PBEsol on HSE06 geometries predicts that Cl on C's site next to N on C's site in 4H-SiC (space group P63mc) (4H polytype, charge +1, spin 1/2, on the hexagonal site of C and the hexagonal site of C, about C1 symmetry) has a spin population summed over all C atoms of 0.29 electrons, a spin population summed over all Cl atoms of 0.02 electrons, a spin population summed over all N atoms of 0.00 electrons and a spin population summed over all Si atoms of 0.69 electrons.
DD-r²SCAN gives strontium on the zirconium site in monoclinic zirconia (net spin 1 μB at charge -1 and 0 μB at charge -2) (remark: one charge is never the lowest (negative U); such values missed their lab check) a vertical emission energy for radiative electron capture at charge state -1 of 2.85 eV.
ωB97X-D3(BJ) gives gaseous Mo(OSiH2OSiH2N(CH3)2)(N(CH3)2)3 a molecular dipole moment of 3.43 D.
HSE06-D3(BJ)//r²SCAN+rVV10 with a CCSD(T) cluster correction predicts that the reaction Si-H* + PCl3 → Si-PCl2* + HCl (ligand exchange on a hydrogen-ended surface) on H-terminated Si(100)-(2×1) with one H per dimer atom (1.18 nm² cell) (remark: not checked against measurements; a lower path may exist) has an activation energy Ea measured from the adsorbed state of 2.31 eV, an E(TS) − E(separated reactants) of 1.92 eV, a reverse activation energy relative to the adsorbed products of 2.39 eV and an overall kinetic barrier (largest E_later − E_earlier over all pairs of states, counting desorption) of 2.31 eV.
rev-vdW-DF2 predicts that the reaction H2* + Cl* → HCl* + H* on Si-terminated PtSi(011) (axes b < a < c) precovered with 6.3 Cl per nm² (1.58 nm² cell) (remark: this method missed its lab check on clean surfaces' barriers; the surface itself rearranges) has an activation barrier for the back reaction starting from separately adsorbed products of 0.74 eV.
r²SCAN+rVV10 gives clean c-TaN(100) substrate, distorted, after SiF2 adsorption (coverage 0.65 per nm², intact) (remark: the thin slab distorts; the surface is metastable, as it has a lower form; a bond of the surface opens) a net atoms-in-molecules (Bader) charge on the adsorbate of 1.52 e and a work function change upon adsorption of -0.07 eV.
harmonic transition-state theory on RPBE//rev-vdW-DF2 gives H transfer to the surface, BH2OC(CH3)(CHC(CH3)(O))* → BHOC(CH3)(CHC(CH3)(O))* + H*, on Ir(211) (remark: the path may not begin at the reactant's pose; no saddle, as the path falls straight to the products) a log10 of the reverse reaction rate per site in s⁻¹ at unit coverages and 300 °C of 5.9 and a log10 of the fraction of gas-phase collisions with the surface that lead to reaction at 300 °C of 0.0.
r²SCAN on r²SCAN+rVV10 geometries gives an isolated TiO2(101) slab of 6 cation layers cleaved from bulk anatase (I41/amd) (2×1 cell, bare, doped with 1 Zr for Ti per 39 Å² cell, dopants in the second cation layer) (remark: not checked against measurements) a solution energy (taking up monoclinic ZrO2 and giving off rutile TiO2) of 0.562 eV per Zr and a change in vacuum-level offset upon doping (face nearer the dopants minus far face) of 0.09 eV.
r²SCAN on HSE06 geometries gives an oxygen–yttrium divacancy in cubic yttrium oxide (charge 0, spin 1/2, on the Y site with 6 O at a mean 2.28 Å, about C1 symmetry, nucleus: O with 3 Y at 2.28 to 2.39 Å, with the most spin) (remark: this charge is never the stable one) a ¹⁷O NQCC of -13.6 MHz and an integrated spin magnetization in the atom's Voronoi volume of 0.790 electrons.
PBE0-D3(BJ) on r²SCAN+rVV10 geometries gives the reaction Si-O + HCl → Si-Cl + H-O of one molecule with one Si-O bond in amorphous Al2SiO5 (at one 1.61 Å bond picked for a low product, with the attacked Si bonded to 4 O, and the leaving O to 1 Si and 1 Al at an angle of 113° to the bond) (remark: the same calculation in r2SCAN+rVV10 missed its lab check on reaction energies; a learned potential made the glass; other bonds change too; the search is unsure in glasses with a metal; the molecule splits at another bond first) an E(product) − E(empty glass) − E(free molecule) of -0.04 eV.
PBEsol on HSE06 geometries predicts that germanium on the gallium site neighboring a nitrogen self-interstitial in wurtzite gallium nitride (space group P63mc, hexagonal) (charge +1, spin 1/2, about C1 symmetry) has a spin population summed over all Ga atoms of 0.07 electrons, a spin population summed over all Ge atoms of 0.02 electrons and a spin population summed over all N atoms of 0.91 electrons.
harmonic transition-state theory on RPBE//rev-vdW-DF2 gives the reaction NiCp(NO)* → Ni(NO)* + (Cp)* on Ni-terminated δ-Ni2Si(100) (axes b < a < c) precovered with 3.8 Cl per nm² (1.05 nm² cell) (remark: the layer rearranges into a higher form than its reference, and a lower one may exist; an adsorbate's ring lies on the surface, and has nearly left its metal; the barrier may be too high, as the path starts above the reactants' lowest state; may be too fast, as any rise to the separated fragments isn't counted) a decadic logarithm of the forward rate coefficient in s⁻¹ at 200 °C of 2.8, a decadic logarithm of the forward rate coefficient in s⁻¹ at 300 °C of 4.8 and a decadic logarithm of the forward rate coefficient in s⁻¹ at 400 °C of 6.1.
ωB97M-V/C-PCM//B3LYP-D4 gives the aqueous cleavage of the Si-O bond of Si(OSiH3)2(SiH3)-OSiH3 (a cluster model of silicon's native oxide) by H3PO4 (3 further explicit waters, etchant at 1 mol/L, associative path) (remark: this method missed its lab check) a Gibbs free energy of the reactant complex relative to the separated reactants at 25 °C of 37.4 kJ/mol, an activation free energy from the separated reactants to the first transition state (Si–O bond formation) at 25 °C of 84.4 kJ/mol, a relative Gibbs energy of the intermediate adduct (25 °C, separated reactants taken as zero) of 80.5 kJ/mol and a relative Gibbs energy of the post-reaction complex (25 °C, separated reactants as zero) of 45.6 kJ/mol.
r²SCAN+rVV10 gives the reaction Al-O + H2O → Al-OH + H-O of one molecule with one Al-O bond in vitreous LaAlO3 (at one 1.75 Å bond picked as typical, with the attacked Al bonded to 4 O, and the leaving O to 2 Al and 2 La at angles of 85°, 121° and 126° to the bond) (remark: barely checked against measurements; a learned potential made the glass; other bonds change too; probably about 0.2 eV too low, to judge by coupled cluster on molecules; the search is unsure in glasses with a metal; includes the molecule's move from another atom, where it may react more easily) an activation energy Ea from the lowest-energy pre-reaction state at the bond of 0.66 eV.
RPBE//rev-vdW-DF2 gives the fragmentation of surface-bound Ni(cyclo[CCHCHCHCH])(NO) into Ni(NO) and cyclo[CCHCHCHCH] adsorbates on aluminum-terminated NiAl(100) (remark: an adsorbate's ring lies on the surface, and has nearly left its metal; a lower path, on which other bonds change too, may exist) a transition-state energy relative to the adsorbed reactant of 0.80 eV.
r²SCAN predicts that magnesium on the gallium site neighboring oxygen on the arsenic site in ZB gallium arsenide (charge -2, Cs symmetry, local vibrational mode: the highest of 3) has a change in harmonic vibrational frequency upon ¹⁸O labeling of the ¹⁶O atom of the defect of -27.5 cm⁻¹.
DD-PBE0 on HSE06 geometries predicts that technetium on the titanium site in tetragonal strontium titanate (space group I4/mcm, tetragonal) (charge 0, spin 3/2, about C1 symmetry, nucleus: O with 1 Tc at 1.97 Å, 1 Ti at 1.99 Å and 3 Sr at 2.65 to 2.77 Å, 1.97 Å from the atom with the most spin) (remark: some of the distortion may be the host's own) has a Fermi contact hyperfine coupling a_iso of ¹⁷O of -0.39 MHz, a ¹⁷O dipolar hyperfine coupling T (A∥ = a_iso + 2T) of 3.01 MHz, a ¹⁷O NQCC of -2.94 MHz and an integrated spin magnetization in the atom's Voronoi volume of 0.114 electrons.
r²SCAN+rVV10//rev-vdW-DF2 gives AlH(CH3)2(a) → AlH(CH3)(a) + CH3(a) on Al-terminated Al3Ta(110) with 8.6 adsorbed CH3 per nm² (1.4 nm² cell) (remark: the same calculation in rev-vdW-DF2 missed its lab check on clean surfaces' barriers; an adsorbed state may be short-lived; the layer has a lower arrangement that the search missed; the surface itself rearranges; the layer rearranges into a higher form than its reference, and a lower one may exist; only an estimate, as no saddle converged; a reactant or product has no intact minimum) a transition-state energy relative to the adsorbed reactant of 0.44 eV.
r²SCAN+rVV10 on rescaled r²SCAN geometries gives S bound to the Pt vacancy in platinum dialuminide (space group Fm-3m, cubic) (S next to 8 Al, including the vacancy's formation, S taken from H2S with release of H2, removed Pt referred to the pure element) (remark: not checked against measurements) a solution energy without ZPE correction of 1.25 eV and a heat of solution with the ZPE correction calculated in r2SCAN of 1.14 eV.
LDA on rescaled PBEsol geometries predicts that the A step, running along a close-packed direction and exposing a square microfacet, on N-terminated (111) terraces of titanium nitride (space group Fm-3m, cubic) (unreconstructed, one layer high) (remark: not checked against measurements; the unreconstructed terrace may be unstable against steps; fitted to a few narrow terraces) has an A in the step energy per length β(w) = β0 + A/w² (w = terrace width) of 1991 meV Å.
r²SCAN+rVV10 predicts that an O atom (in NO2; bonded to N, and to Cu of the surface; one of 2 alike) of reacted HNO3 (split into NO2 (on Cu) and OH (on Cu)) on bare Cu(111) surface (coverage 1.14 per nm²) (remark: other products may be lower) has a bond distance R(O–N) of 1.25 Å, a r(O_ads–Cu_surf) of 2.00 Å and a height h above the top non-H atom of the adsorbate-free slab of 2.0 Å.
ωB97X-D3(BJ) gives the gas-phase ligand exchange TiF4 + BBr3 → TiBrF3 + BBr2F a ΔS‡(298 K, 1 bar) relative to separated reactants on the singlet surface of -143.8 J/(mol K) and a ZPE correction to the singlet barrier height measured from the isolated reactants of 0.6 kJ/mol.
r²SCAN+rVV10 gives the reaction Sn-O + H2O → Sn-OH + H-O of one molecule with one Sn-O bond in vitreous SnO2 (at one 2.04 Å bond picked as typical, with the attacked Sn bonded to 7 O, and the leaving O to 3 Sn at angles of 109° and 133° to the bond, with the molecule beside it, before it reacts) (remark: a learned potential made the glass; other bonds change too) a QTAIM charge of the attacked Sn center of 2.54 e, an atoms-in-molecules (AIM) net charge of the leaving oxygen of -1.25 e, a Bader charge q of the O from the incoming molecule of -1.36 e and a Bader charge of the transferred hydrogen of 0.66 e.
HSE06 on r²SCAN geometries gives an In atom (neighbours O at 2.05, 2.22, 2.22, 2.23 and 2.60 Å; H at 1.88 Å; nearest metal In at 3.18 Å; 1.88 Å from the defect) at an O vacancy holding one H (charge +1; as H on metal; the missing O was bonded to 3 In and 1 Zn; nearest metals In at 2.1 Å, In at 2.2 Å, In at 2.5 Å, Zn at 2.7 Å and In at 3.6 Å) in non-crystalline In-Zn oxide of metal composition In:Zn = 2:1 (remark: such values missed their lab check, which had only other elements; a learned potential made the glass; includes a lasting rearrangement of the glass) a C_Q (e²qQ/h) of ¹¹⁵In of -268 MHz and an asymmetry ηQ of the quadrupole coupling tensor of 0.38.
r²SCAN gives tungsten on the hafnium site neighboring a vacancy on the oxygen sublattice in monoclinic hafnium oxide (space group P21/c, monoclinic) (on the O site with 3 Hf neighbours at a mean 2.08 Å, net spin 2 μB at charge +2 and 1 μB at charge +1, in a metastable form at charge +2 and +1) (remark: this method missed its lab check) a (2+/1+) charge transition level above the VBM of 2.61 eV and a (2+/1+) charge transition level below the CBM of 1.98 eV.
r²SCAN + transition-state theory gives interstitial H in amorphous In-Ga-Zn-O with an In:Ga:Zn atomic ratio of 2:2:1 (168-atom sample no. 8) (remark: a learned potential made the glass; not checked against measurements) a H/D diffusivity ratio, DH/DD, at 100 °C of 1.3, a H/D diffusivity ratio, DH/DD, at 200 °C of 1.2, a H/D diffusivity ratio, DH/DD, at 300 °C of 1.2 and a H/D diffusivity ratio, DH/DD, at 400 °C of 1.2.
HSE06 on r²SCAN geometries predicts that an O atom (bonded to 3 In at 2.04 to 2.19 Å) in non-crystalline In-Ga oxide of metal composition In:Ga = 3:1 (defect-free, quenched sample 7) (remark: such values missed their lab check; a learned potential made the glass) has a ¹⁷O quadrupole coupling constant (C_Q) of 5.11 MHz.
rev-vdW-DF2 predicts that H loss from adsorbed HCHO to give HCO* and H* on Mo(110) after preadsorption of 2.3 C5H5 per nm² (1.75 nm² cell) (remark: this method missed its lab check on clean surfaces' barriers; the clean surface's cell may differ in width) has a coverage-induced shift of the transition-state energy from its clean-surface value, both relative to the gas phase of -0.02 eV.
r²SCAN+rVV10 predicts that a shorted capacitor of wurtzite Zn0.67Mg0.33O (0001) between Al-ended RhAl(001) electrodes (8 cation planes thick, ordered alloy with zigzag chains of the rarer cation, CsCl-type RhAl strained to fit the film, single domain, planes counted from the interface that the polarization points away from) (remark: not checked against measurements; the electrode is strained by up to 5.8%; an interface reacted) has an average cation Bader charge in cation layer 1 of 1.28 e, an average cation Bader charge in cation layer 2 of 1.39 e, an average cation Bader charge in cation layer 3 of 1.40 e, an average cation Bader charge in cation layer 4 of 1.40 e, an average cation Bader charge in cation layer 5 of 1.40 e and an average cation Bader charge in cation layer 6 of 1.40 e.
PBEsol on r²SCAN geometries gives V migration by the vacancy mechanism in OsAl (space group Pm-3m) (on Al's site, paired with a vacancy of Al, rich limits set by the pure elements or spontaneous vacancies, ignoring other compounds) (remark: the same calculation in r2SCAN missed its lab check; a lower, disordered structure isn't counted; diffusion in real samples may be far faster) a diffusion activation energy at the equilibrium vacancy concentration under Os-rich conditions of 6.95 eV and a diffusion activation energy at the equilibrium vacancy concentration under Al-rich conditions of 7.66 eV.
DD-PBE0 on HSE06 geometries gives copper on the zinc site neighboring sulfur on the oxygen site in wurtzite zinc oxide (charge +1, spin 1, about Cs symmetry, nucleus: Zn with 4 O at 1.94 to 2.03 Å, 3.03 Å from the atom with the most spin) a quadrupole coupling constant of ⁶⁷Zn of 15.1 MHz and an integrated spin magnetization in the atom's Voronoi volume of 0.004 electrons.
HISS predicts that a Si vacancy near the interface of Si3N4 on Si(111) (3.7 Å into the Si from interface 1, at a site bonded to 4 Si) (remark: one site in one model; a metastable level in HSE06; the defect moves or rebonds away from this site; the same calculation in HSE06 missed its lab check) has an E(+2/+1) − EV, with EV of Si of 0.29 eV.